Computed values

Crystal	Symmetry	System	Theory	Result
Ge<sub>2</sub>SbS<sub>3</sub>	P-1, triclinic	neutral Ge vacancy (3-fold site), 36-atom cell	r2SCAN+SOC	average DOS within approximately ±0.4 eV of the Fermi level 0.206 states/eV per atom
Zr<sub>3</sub>GeO	Cmcm, orthorhombic	(110) slab, 6.7 Å film	SevenNet-0 (machine-learned potential)	surface energy γ 1.43 J m⁻²
C15 TaV<sub>2</sub>	-	Mg on the Ta site, 1 in 8	PBEsol+DMFT	max. long-lived d moment (PM state) 0.259 μB; largest instantaneous d-shell magnetic moment 1.901 μB
6R-tantalum diselenide	-	La on the Ta site (site 1 of 2), 1 in 8	r2SCAN+rVV10	substitution energy E<sub>sub</sub> -0.41 eV